First-principles data

- monoclinic TiSiO4 (titanium orthosilicate) (P21/c), (001) face, 9.5 Å thick film: LDA+U (remark: doubtful: it includes the strain energy of another functional's geometry) surface energy γ 1.75 J/m2
- rhombohedral ZrLa6O12 (R-3), neutral O vacancy defect (Vac_O) (next to 4 La), relative to the pure elements, supercell of 38 atoms: r²SCAN formation enthalpy -0.65 eV
- triclinic WSc7Si16 (P-1), two dopants in close proximity: PBEsol average DOS within approximately ±0.4 eV of the Fermi level 0.316 states/eV per atom, pair interaction energy (negative = attractive) 0.005 eV
- cubic AlRhRuSi (F-43m): PET-MAD-S 1.6 (machine-learned potential) E_form -0.88 eV per atom
- triclinic Ga3In3P4As2 (P1), Sn-on-As substitution (Sn_As) (site 1 of 2), on 1 of 6 sublattice sites: HSE06 substitution energy E_sub 2.27 eV
- tetragonal Zn2Sr3Ba (P4mm): PET-OMat-S (machine-learned potential) (remark: without LO-TO splitting) highest optical phonon frequency at Γ 107 cm-1
- orthorhombic CdSr2PAs (Cmc21): HSE06 theoretical direct band gap 1.324 eV
- Ba2Ag4Ga3Al (C222): r²SCAN cell length a 6.494 Å, length of lattice vector b 6.499 Å, unit cell dimension c 11.14 Å
- monoclinic Zn5Cd5S8Se2 (Cm), neutral Zn vacancy defect (Vac_Zn) (site 2 of 5), relative to the pure elements, supercell of 40 atoms: PET-OMat-S (machine-learned potential) formation enthalpy 3.68 eV
- Sc2BiSe (R-3m): PET-MAD-S 1.6 (machine-learned potential) bulk modulus B_0 63 GPa
- tetragonal Hf5N4 (I4/m), (001) face, 9.1 Å thick film: HSEsol theoretical energy gap 0.00 eV
- orthorhombic GaAlCu2O4 (Imm2): r²SCAN E_form -1.93 eV per atom
- Ca3V2O8 (C2/m): SCAN hole eff. mass (directional harmonic avg.) 2.350 m0
- tetragonal Rh2ScSi (I4/mmm), neutral Sc on the Rh site (Sc_Rh), 32 atoms per supercell: r²SCAN average DOS within approximately ±0.4 eV of the Fermi level 0.377 states/eV per atom
- tetragonal Rh2Ir (I41/amd), (001) face, 22.8 Å thick film: optB88-vdW (remark: doubtful: it includes the strain energy of another functional's geometry) surface energy γ 3.09 J/m2
- UNi2Ge2 (I4/mmm), La substituting for U, 1 in 6: PBEsol average DOS within approximately ±0.4 eV of the Fermi level 1.522 states/eV per atom, spin polarization P close to the Fermi level 9.00 %, total magnetic moment per cell 1.813 μB, maximum site-projected spin moment 1.816 μB
- tetragonal Bi5Ba8Se (I-4), neutral Bi vacancy defect (Vac_Bi) (site 2 of 2), 28 atoms per supercell: HSE06 average DOS within approximately ±0.4 eV of the Fermi level 0.100 states/eV per atom
- monoclinic TiMg4SiO8 (C2/m), neutral O vacancy defect (Vac_O) (next to 3 Mg and 1 Ti), relative to the pure elements, supercell of 28 atoms: SevenNet-0 (machine-learned potential) formation enthalpy 6.01 eV
- K2AuBr4 (P4/mmm), Rb substituting for K, 1 in 8: HSE06 average DOS within approximately ±0.4 eV of the Fermi level 0.301 states/eV per atom
- Ba6Ag5Ga (C2/m), In substituting for Ag (site 3 of 3), 1 in 10: r²SCAN average DOS within approximately ±0.4 eV of the Fermi level 0.738 states/eV per atom
- monoclinic Sn2Mg2P3As (C2), Ag-on-Mg substitution (Ag_Mg), on 1 of 12 sublattice sites: TM (remark: doubtful: it includes the strain energy of another functional's geometry) substitution energy E_sub 2.37 eV
- Sc5SiTe4 (I4/m), (100) surface, 4.5 Å film: r²SCAN average DOS within approximately ±0.2 eV of the Fermi level 0.678 states/eV per atom
- monoclinic Al5GaAs4Sb2 (Cm): r²SCAN cell volume per atom 25.0 Å³ per atom
- tetragonal Cu6CaSi2 (P4/mmm), Pb-on-Si substitution (Pb_Si), on 1 of 8 sublattice sites: r2SCAN+SOC average DOS within approximately ±0.4 eV of the Fermi level 0.283 states/eV per atom